Calculations on a (001) slab of Sr-åkermanite (distrontium magnesium disilicate) (P-421m) with band alignment in G0W0 (on r²SCAN's bands) yield a G0W0 ionization potential of the most stable surface of 5.41 eV and a one-shot GW electron affinity at the most stable facet of -2.38 eV.
Calculations on tetragonal MgIn2GeN4 (I-42m) with r²SCAN yield a cell volume per atom of 14 Å³/atom.
With r²SCAN, we obtain for orthorhombic UFeGa (Amm2) an elastic shear modulus of 46 GPa and a Young's modulus of 119 GPa.
Calculations on a B_i center in monoclinic Cu8Ge3 (C2/m) with r²SCAN yield an interstitial boron binding energy of -1.71 eV, a change in cell volume induced by one extra boron atom of 12.2 Å³ and a total magnetic moment of the cell with one extra B atom relative to the pristine cell of 0.00 μ_B.
With r²SCAN, we obtain for a delta-AuSn(10-12) slab an E_vac − EF of 4.7 eV.
Calculations on Ni on Pt's site in PtN2 (Pa-3) with the study of a defect (r²SCAN, against HSE06's band edges) yield a defect formation energy for a midgap Fermi level, minimized over the allowed atomic chemical potentials of 0.38 eV.
With HSE, we obtain for orthorhombic KLiO (Cmce) a computed min. direct gap of 4.13 eV.
Calculations on 2H-tungsten(IV) selenide with r²SCAN+D4 yield a density of 9.08 g cm⁻³ and an energy relative to competing phases of -617 meV/atom. In the lab, it shows a density of 9.2 g/cm³ (hexagonal, 298 K).